Calculated properties

* HfSeH2 (space group R-3m): DFT (PBEsol) (remark: doubtful: it includes the strain energy of another functional's geometry) energy of formation -0.81 eV/atom
* InBi (indium monobismuthide) (space group P4/nmm), (101) surface plane, t_film = 6.9 Å: DFT (PBEsol) computed band gap 0.00 eV